First-principles data

crystal & symmetry & theory & resistivity times mean free path along worst axis [×10⁻¹⁶ Ω m²] & spin polarisation of current [%] \\
\hline
Ca3Ga2 & P4/mbm, tetragonal & r2SCAN & 32.2 & 3 \\